Simulation summary

According to AM05, the (100) CaPtAl surface [P4/nmm, No. 129] (10.5 Å film) has a work function of 3.0 eV. According to HSE12s, a neutral missing sulfur atom (v_S) (site 3 of 3) in Ni2GaS3 [Cc, No. 9] (36-atom cell) has a density of states within about 0.4 eV of the Fermi energy of 0.272 states/eV per atom. At the OFR2 level, La substituting for Ba (12-fold site) in Ba8Sr6Ir [R-3] (1 in 16) shows a density of states within about 0.4 eV of the Fermi energy of 1.415 states/eV per atom. According to r2SCAN, LaYBi [I4/mmm] has a density of states within about 0.2 eV of the Fermi energy of 0.976 states/eV per atom. At the r2SCAN level, Se substituting for As (site 6 of 7) in Ga5Al3PAs7 [P1] (1 in 14) (remark: doubtful) shows a ΔE_sub of 0.7 eV. At the optB88-vdW level, SrInAlGe2 [P3m1] shows a density of states within about 0.2 eV of the Fermi energy of 0.120 states/eV per atom. According to r2SCAN+D3(BJ), Y2STe2 [R3m, No. 160] has a lattice parameter along the a axis of 4.258 Å, a lattice parameter c of 29.85 Å, a D_calc of 4.943 g/cm3, a mean nearest-neighbour distance of 2.881 Å and a Te–neighbour distance averaged over the 3 closest atoms of 3.068 Å. At the r2SCAN level, W substituting for Sc in ScAg3Zn2 [P63/mmc] (1 in 6) shows a density of states within about 0.4 eV of the Fermi energy of 0.472 states/eV per atom. At the r2SCAN+D3(BJ) level, a silicon-for-gallium substitution (Si_Ga) (site 1 of 5) in In2Ga5P7 [Cm, No. 8] (1 in 10) shows a calculated width of the largest electronic gap close to E_F of 1.332 eV and a calculated E_LUMO − E_HOMO of 0.000 eV. According to HSEsol, the (110) surface of Ti2MoAu [P4/mmm] (4.5 Å film) has a calculated VBM–CBM gap of 0.0 eV. According to HSE12+SOC, the (110) surface of TaNbGe4 [C2/m] (9.4 Å film) has a density of states within about 0.2 eV of the Fermi energy of 0.378 states/eV per atom. At the PBEsol level, an aluminum-for-indium substitution (Al_In) (12-fold site) in Ca3In4Ge2 [P31m, No. 157] (1 in 12) shows a density of states within about 0.4 eV of the Fermi energy of 0.371 states/eV per atom. According to HSEsol, the (010) Mg3HfTi2N6 surface [C2/m, No. 12] (4.6 Å film) (remark: doubtful: it includes the strain energy of another functional's geometry) has a surface energy σ of 3.2 J/m2. According to HSE06, a neutral missing sodium atom (v_Na) in CsNaMg2Sb2 [P4mm, No. 99] (24-atom cell, from the pure elements) (remark: doubtful: it includes the strain energy of another functional's geometry) has a defect formation enthalpy ΔH_f of 1.5 eV. At the HISS level, a sheet of Cu2CrSe4 [I-42m] (2 layers) shows a calculated direct gap E_g,dir of 1.381 eV. At the r2SCAN level, the (10-10) surface of NiSn3 [P63/m] (12.2 Å film) shows a surface energy σ of 0.4 J/m2.